Computed values

bare RuAl(110), surface Al atom (bonded to 6 Ru and 2 Al, and to Hf of the adsorbate; 0.3 Å below the adsorbate-free surface's top heavy atom) beside intact adsorbed HfCl4, coverage 1.00 per nm² by PBEsol ΔSCF on r²SCAN+rVV10 geometries (remark: its lab check passed, but had no case like this; at best metastable, as a reacted form is lower) => Al 2p3/2 core-level shift with respect to the substrate line -0.41 eV
bare, unpassivated (101̄0) AlN, Al atom (in C2H6Al; bonded to 2 C, and to 2 N of the surface) of reacted AlMe3 (split into C2H6Al (on Al and N) and CH3 (on Al)), coverage 1.08 per nm² by PBEsol ΔSCF on r²SCAN+rVV10 geometries (remark: its lab check passed, but had no case like this; other products may be lower) => Al 2p3/2 core-level shift with respect to the substrate line 0.98 eV
hydroxylated α-Al₂O₃(11̄02) surface with 4.1 terminal and 4.1 bridging OH groups per nm², surface Al atom (bonded to 6 O; 3.1 Å below the surface's top heavy atom; one of 10 alike) by HSE06 ΔSCF on r²SCAN+rVV10 geometries => Al 2p3/2 core-level shift with respect to the substrate line 0.04 eV
(101) surface of α-cristobalite SiO₂ with a single-silanol density of 4.9 nm⁻², Al atom (in C3H7AlO; bonded to O, and to 2 O of the surface) of the adsorbed product of the step O-AlMe(OiPr)* + H → O-Al(OiPr)* + CH4 (earlier: AlMe2(OiPr) monomer binds at O-H and loses Me as CH4), coverage 0.61 per nm² by PBEsol ΔSCF on r²SCAN+rVV10 geometries (remark: not checked against measurements; the product may have lower forms) => ΔEb(Al 2p3/2) relative to the Al site with bonds to O and 2 C in an isolated Me2Al(OiPr) molecule 0.55 eV
bare, unpassivated (110) NiAl, surface Al atom (bonded to 6 Ni and 4 Al, and to Cl of the adsorbate; 0.1 Å below the adsorbate-free surface's top heavy atom; one of 3 alike) beside reacted WCl6 (split into Cl4W (on Al and Ni) and 2 × Cl (on Al and Ni)), coverage 1.08 per nm² by PBEsol ΔSCF on r²SCAN+rVV10 geometries (remark: its lab check passed, but had no case like this; other products may be lower) => Al 2p3/2 core-level shift with respect to the substrate line 0.44 eV
clean Cu(111) surface, Al atom (bonded to 2 C, and to 3 Cu of the surface) of intact adsorbed AlHMe2, coverage 1.14 per nm² by RPBE ΔSCF on r²SCAN+rVV10 geometries (remark: not checked against measurements) => core-level Al 2p3/2 binding-energy shift (relative to Al bonded to H and 2 C in gaseous AlHMe2, after adding the adsorbate-free surface's work function) -2.85 eV